{"compound": "Cr4Ir3Rh", "space_group": "I4/mmm", "method": "r2SCAN", "mean atomic volume [Å3/atom]": 12.8}
{"compound": "Cs2CdCl2Br2", "space_group": "I4/mmm", "method": "HSE06", "bulk elastic modulus [GPa]": 16}